Calculations on La on Zr's site next to Nb on Zr's site in monoclinic ZrO2 (space group P21/c) (charge +1, spin 1/2, about C1 symmetry, nucleus: Zr with 7 O at 2.03 to 2.51 Å, 2.51 Å from the atom with the most spin) with DFT-HSE06 (remark: a lower, rearranged state exists; the isotropic part lacks core polarization) yield an axial ⁹¹Zr hyperfine coupling b (A∥ = a + 2b) of 0.83 MHz.